Calculated properties

compound & case & method & Sc–N_LG distance (LG: leaving group) [angstrom] & Sc–F bond distance (new bond) [angstrom] & angle between the newly bound group and the leaving group at the reaction center [degrees] \\
\hline
intermediate that forms as HF cleaves the Sc–N bond of an aqueous ScCl₂(H₂O)-NHSc(OH)₂(H₂O) cluster representing ScN & 3 further explicit waters, etchant at 1 mol/L, a path on which the metal first binds the new group; at this point: with the bond whole and a new group other than water on the metal & B3LYP-D4/C-PCM & 2.173 & 1.981 & 98 \\